Simulation summary

r2SCAN+rVV10 predicts that Nb₄Pt₄In₃Ga(110) (I4̄2m) has an E_surf of 2.36 J m-2.
the study of adsorption in HSE06+D4 (starting from r2SCAN's structures) gives AgCuMgSiS₄(110) (I4̄) (slab: large) a HSE06-D4 adsorption energy of N₂ of -0.60 eV.
r2SCAN gives Ag₇V₈O₂₄ (Pm) a ρ_calc of 5.22 g/cc, a signed distance to the hull of all other phases (positive above) of 21 meV per atom, a cohesive energy of the solid of 5.09 eV per atom and a total DOS at the Fermi energy of 0.14 per eV per atom.
r2SCAN predicts that Be₃Ga₄Si₃B₂N₁₂ (Pc) has a self-trapping energy EST of a hole of 0.06 eV and a single-particle level of the hole polaron measured from the VBM of 1.04 eV.
HSE06 gives NaNbO₃ (P1̄) a calculated bandgap energy of 5.16 eV. Experiment gives NaNbO3 (perovskite, Pbcm) a band gap of 3.3 eV.
HSEsol predicts that Ag₁₂PbMg₅Ge₆Se₂₄ (C2) has a calculated bandgap energy of 1.17 eV.
r2SCAN gives Ti₁₂Pt₂Au₄C₉(0001) (R3̄m) a work function of 5.01 eV.
r2SCAN gives Dy6Ni16Si7 (Fm-3m) a G of 73 GPa and an elastic modulus of 190 GPa.